Q: What does LAK on r2SCAN geometries give for an In atom (bonded to 5 O; 3.23 Å from the defect) at an O vacancy (charge +2; the missing O was bonded to 1 In, 1 Ga and 1 Zn; nearest metals Zn at 2.3 Å, In at 2.4 Å, Ga at 2.6 Å, In at 3.0 Å and In at 3.2 Å) in amorphous 2:3:1 indium-gallium-zinc oxide (remark: such values missed their lab check, which had only other elements; a learned potential made the glass; includes a lasting rearrangement of the glass)?
A: The quadrupole coupling C_Q of ¹¹⁵In is 187 MHz.

Q: What does r2SCAN give for Si at the Ir(111)/TaN(0001) coincidence interface with N-terminated WC-type TaN (most stable interstitial site that displaces no host atom, one solute atom per 1.02 nm², matched at 16:13 surface cells, rotated by 13.9°, TaN strained by 2.7% and 2.7%) (remark: not checked against measurements; an idealized interface, with no sites tried inside the TaN)?
A: The segregation energy from a substitutional site in bulk Ir (negative if bound) is -0.94 eV.

Task: estimate the rev-vdW-DF2 result for Ni(cyclo[CCHCHCHCH])(NO) adsorbed on Al-terminated NiAl(100) (remark: an adsorbate's ring lies on the surface, and has nearly left its metal; some starts fell apart, so it may be short-lived).
Answer: Ni-N bond length within the adsorbate 1.83 Å, Ni-O bond length within the adsorbate 2.21 Å and N-O bond length within the adsorbate 1.48 Å

Q: What does rev-vdW-DF2 give for the band of the scissor of NH2 bonded to Si (2 modes per cell) at the reacting site after the step N-H* + RuCp2 → N-Ru(C5H5)* + CpH on β-Si3N4(0001) surface terminated with 6.0 NH2 and 6.0 NH per nm² (in-plane cell area of 1.5 nm²) (remark: not checked against measurements; the product may have lower forms)?
A: The infrared intensity (per cell, field normal to the surface) is 9.4 km/mol.

Task: estimate the r2SCAN ΔSCF on r2SCAN+rVV10 geometries result for a C atom (in C2H7GaNO; bonded to 3 H and N; one of 2 alike) of the adsorbed product of the step O-Ga(NMe2)2* + H2O → O-Ga(NMe2)(OH)* + HNMe2 (earlier: Ga(NMe2)3 monomer binds at O-H and loses NMe2 as HNMe2) on hydroxylated (0001) slab of wurtzite ZnO (bridging OH: 5.6 nm⁻²) (surface concentration Γ = 0.92 nm⁻²) (remark: its lab check passed, but had no case like this; the slab has an unscreened polarization field; the slab's own field lowers the top's lines by roughly 0.2 eV against the substrate's; the product may have lower forms).
Answer: core-level C 1s binding energy (from the vacuum level of the adsorbate-free surface, calibrated to one measured line) 288.83 eV

Task: estimate the BEEF-vdW on rescaled rev-vdW-DF2 geometries result for S at a subsurface interstitial site of Al-terminated Al3Ta(110) (S coverage of 1.4 atoms/nm², most favorable site 2.15 to 5 Å beneath the surface) (remark: the same calculation in rev-vdW-DF2 missed its lab check on pure metals; metastable, as a structure with a displaced host atom lies over 1 eV lower).
Answer: absorption energy (S taken from gaseous H2S minus H2, negative if exothermic) 3.81 eV and energy relative to S on the surface 5.65 eV

Q: What does r2SCAN+rVV10 give for the reaction O-Ga(NMe2)2* + H2O → O-Ga(NMe2)(OH)* + HNMe2 (co-reactant's ligand exchange; following O-H* + Ga(NMe2)3 → O-Ga(NMe2)2* + HNMe2; the grafted Ga is bonded to two O of the surface) on hydroxylated bixbyite In2O3(111), with 3.4 bridging OH per nm² (1.78 nm² cell)?
A: The zero-point correction to the activation barrier (from the adsorbed state) is -0.10 eV, the zero-point correction to the transition-state energy (relative to the separated reactants) is 0.00 eV, the zero-point correction to the adsorption energy before reaction is 0.10 eV and the zero-point correction to the reaction energy (from the separated reactants to the separated products) is 0.06 eV.

Q: What does LAK ΔSCF on r2SCAN geometries give for an O atom (of a hydroxyl; neighbours Zn at 1.99 Å (which has 3 O), In at 2.17 Å (6 O), In at 2.30 Å (6 O); H at 1.025 Å; 1.03 Å from the defect) at interstitial H (charge -1; as a hydroxyl; nearest metals Zn at 2.3 Å, Zn at 2.5 Å, In at 2.6 Å, In at 2.6 Å and In at 2.8 Å) in amorphous In-Zn oxide (In:Zn = 1:2) (remark: a learned potential made the glass; it may ionize in a larger cell; metals trap two of the electrons, and in HSE06 such forms are almost never as stable as charge +1; includes a lasting rearrangement of the glass; without the cell's charged background, about 0.2 eV higher per unit of positive charge)?
A: The core-level O 1s binding-energy shift (relative to its element's mean in the defect-free film) is 1.28 eV.